Simulation summary

compound, symmetry, case, measured, functional, result
NiTe3, P-3m1, -, -, r2SCAN+rVV10, bulk modulus K 53 GPa
TiNbN2, R-3m, -, -, GGA-PBEsol, D_calc 7.08 g/cm3; electronic density of states at the Fermi level N(EF) 0.41 per eV per atom
Ir2Au4Be2Al(001) surface, I4/mmm, slab: large, -, r²SCAN, r²SCAN ΔE_ads(H) 0.07 eV; r²SCAN ΔE_ads(O) 2.55 eV; hydrogen adsorption energy minus oxygen adsorption energy with the r2SCAN meta-GGA functional -2.48 eV
MoSi2-type Zr2Pd, -, -, -, r²SCAN, ΔHf -0.49 eV atom⁻¹
K3Ba70(BO3)24P23, P-3, -, -, r²SCAN, total magnetic moment per atom 0.00 μ_B/atom
LiPt2, P-3m1, -, -, r2SCAN+D4, D_calc 15.43 g/cm3; energy above the convex hull of competing phases 143 meV atom⁻¹; electronic density of states at the Fermi level N(EF) 0.44 per eV per atom
SrNi4B, P6/mmm, "(10-10) surface, no spin", -, r²SCAN, surface formation energy 1.71 J/m2
cubic indium monoarsenide, F-43m, -, "band gap = 0.36 eV (zincblende, 300 K, direct), band gap = 0.36 eV (zinc blende)", HSE, computed Eg^dir 0.35 eV; computed band gap with SOC 0.22 eV
Ca2Pt3Ga, R-3m, -, -, r²SCAN, ΔHf -1.05 eV atom⁻¹
Cs3KSn4P4, P63mc, -, -, r²SCAN, ΔHf -0.42 eV atom⁻¹
In2Ga3AlAs6, P21, -, -, r2SCAN+rVV10, G 39 GPa; Young modulus 99 GPa
Ti4V2NiPd, Pmmm, -, -, r²SCAN, total magnetic moment per atom 0.00 μ_B/atom